DFT results

CsTlO2 (R-3m); r2SCAN; V/N 18 Å³ per atom